First-principles data

| crystal | symmetry | case | method | remark | surface energy [J/m²] |
|---|---|---|---|---|---|
| strontium lanthanum tantalum arsenide Sr$_2$LaTaAs$_4$ | C2/m | (100) surface plane, 21.4 Å slab | r2SCAN meta-GGA | doubtful: it includes the strain energy of another functional's geometry | 1.24 |
| SnGe$_2$STe$_2$(010) surface | Cm | 6.3 Å slab | PET-MAD-S 1.6 (machine-learned potential) | - | 0.40 |
| ordered Mg$_{0.5}$Cd$_{0.5}$S(11-20) surface | R3m | 6.1 Å slab | r2SCAN meta-GGA | - | 0.59 |
| TiZrCN(110) surface | P4/mmm | 11.2 Å slab | r2SCAN meta-GGA | - | 1.34 |